First-principles data

optB88-vdW gives SrGaSi (#47) a calculated bandgap of 0.00 eV.

LMBJ predicts that coesite (silica) ((100) plane strained biaxially by +1.2%) has a calculated bandgap of 8.32 eV. In experiments on unstrained SiO2 (amorphous), the band gap is 8.9 eV (approximate).

HSE12 gives MgLaY (#107) ([110], [001] shear strain component = +1.12%) a calculated bandgap of 0.00 eV.

HISS gives Cd$_{4}$SnSiO$_{8}$ (#10) a calculated bandgap of 3.40 eV.

hybrid DFT (HSE06) gives Ga$_{2}$AlPSb$_{2}$ (#44) a calculated bandgap of 0.94 eV.

LAK gives Al$_{2}$NP (#156) (4.5 GPa) (remark: doubtful: the gap is so narrow that the bands may be crossed or inverted) a calculated bandgap of 0.12 eV.

hybrid DFT (HSE06) gives SrLa$_{2}$AlO (#123) a calculated bandgap of 0.00 eV.

HISS predicts that BaMgAlSn$_{2}$ (#119) has a calculated bandgap of 0.00 eV.